Simulation summary

- amorphous InGaZnO4 with a low mass density of 4.75 g cm⁻³, In atom (bonded to 5 O; 2.55 Å from the defect) at interstitial H (charge -1; as a hydroxyl; nearest metals Ga at 2.3 Å, In at 2.6 Å, Zn at 3.0 Å, Ga at 3.1 Å and In at 3.1 Å): HSE06 on r2SCAN geometries (remark: such values missed their lab check, which had only other elements; a learned potential made the glass; metals trap two of the electrons, and in HSE06 such forms are almost never as stable as charge +1) C_Q (e²qQ/h) of ¹¹⁵In -227 MHz